DFT-PBEsol gives tetragonal Bi1 Ca1 Eu1 (space group I4/mmm) a net magnetization of 2.48 μ_B/atom. HSEsol predicts that orthorhombic Mo1 Nb2 O8 V1 (space group Cmm2) (remark: not the ground state) has a net magnetization of 0.25 μ_B/atom. DFT (LDA) gives hexagonal Ag1 Co1 (space group P-6m2) a net magnetization of 0.84 μ_B/atom. DFT (r2SCAN) predicts that rhombohedral Ba1 Bi2 Mn2 O8 (space group R-3) has a net magnetization of 0.00 μ_B/atom. DFT-PBE predicts that rhombohedral Cd1 Mn1 Te2 (space group R3m) (ferromagnetic (10-10) sheets with alternating magnetization) has a net magnetization of 0.00 μ_B/atom. DFT-PBE predicts that rock-salt thulium phosphide (remark: not the ground state) has a net magnetization of 0.82 μ_B/atom. PBE+U gives Gd3Co2Ni7 (space group R-3m) a net magnetization of 1.47 μ_B/atom. DFT (LDA) gives tetragonal Co1 Mn1 Pt1 (space group I4mm) (fixed MnCoNi cell) a net magnetization of 0.00 μ_B/atom.